First-principles data

compound  space group  system  theory  result
Zr2Si  I4/mcm  -  HISS  density of states within about 0.4 eV of the Fermi level 0.347 states/eV per atom
WPt9Cu2  P4/mmm  neutral Pt vacancy defect (Vac(Pt)) (site 1 of 4), 48-atom simulation cell  BEEF-vdW  density of states within about 0.4 eV of the Fermi level 0.916 states/eV per atom
Cu12AlGe3  Im-3m  -  vdW-DF3-opt2  density of states within about 0.4 eV of the Fermi level 0.311 states/eV per atom
L12 VRh3  -  Co dopant on a vanadium site (Co(V)), 1/8 substitution  r2SCAN meta-GGA  density of states within about 0.4 eV of the Fermi level 0.746 states/eV per atom; spin polarisation near the Fermi level -0.67 %; net spin moment of the cell 3.981 μB; largest spin moment on one atom 2.348 μB
Sc3ZrN4  Cmmm  O dopant on a N site (O(N)) (next to 4 Sc and 2 Zr), 1/16 substitution  TM  density of states within about 0.4 eV of the Fermi level 0.181 states/eV per atom
Y3Pt8Cu  Cm  neutral Pt vacancy defect (Vac(Pt)) (site 3 of 4), 36-atom simulation cell  GGA-PBEsol  density of states within about 0.4 eV of the Fermi level 0.557 states/eV per atom
Ti5Ge3  Fmmm  neutral H interstitial (H(i)), 32-atom simulation cell  MS-PBEl  density of states within about 0.4 eV of the Fermi level 0.947 states/eV per atom
Mg2HfIn  P4/mmm  Zr dopant on a Hf site (Zr(Hf)), 1/8 substitution  r2SCAN meta-GGA  density of states within about 0.4 eV of the Fermi level 0.421 states/eV per atom
SnGeIn4Se8  R3m  -  r2SCAN meta-GGA  density of states within about 0.4 eV of the Fermi level 0.234 states/eV per atom
Si6CSn4Ge  P1  -  OFR2  density of states within about 0.4 eV of the Fermi level 0.081 states/eV per atom
VPt4SSe9  P3m1  neutral Pt vacancy defect (Va(Pt)) (site 2 of 4), 45-atom simulation cell  r2SCAN+D3(BJ)-ATM  density of states within about 0.4 eV of the Fermi level 0.400 states/eV per atom; spin polarisation near the Fermi level 31.97 %; net spin moment of the cell 5.533 μB; largest spin moment on one atom 1.753 μB
ZrCu7Al5  C2  neutral Cu vacancy (site 1 of 3), 26-atom cell  EV93  density of states within about 0.4 eV of the Fermi level 0.337 states/eV per atom